Th<sub>2</sub>N<sub>2</sub>H (P-3m1, no. 164) by DFT-r2SCAN -> cell volume per atom 17.4 Å3/atom